Simulation summary

With r2SCAN+rVV10, we obtain for Ba8RhP3Br4 (space group R-3m, No. 166) an average volume per atom of 36.1 Å3/atom. With r2SCAN, we obtain for Ti2PdIn (space group P4/mmm, No. 123) an average volume per atom of 17.2 Å3/atom. Calculations on BaMgBi2 (space group I4/mmm, No. 139) with r2SCAN+rVV10 yield an average volume per atom of 34.0 Å3/atom. With r2SCAN, we obtain for CeNi5Si2 (space group Immm, No. 71) an average volume per atom of 13.5 Å3/atom. Calculations on Pb3Cd2O8 (space group C2/m, No. 12) with r2SCAN yield an average volume per atom of 15.1 Å3/atom. With r2SCAN, we obtain for Y2MnIr3 (space group P6_3/mmc, No. 194) an average volume per atom of 17.8 Å3/atom. Calculations on K3Na(SeO3)2 (space group P-3m1, No. 164) with r2SCAN yield an average volume per atom of 17.5 Å3/atom. Calculations on Sc6PdGa5 (space group Cmmm, No. 65) with r2SCAN yield an average volume per atom of 18.6 Å3/atom.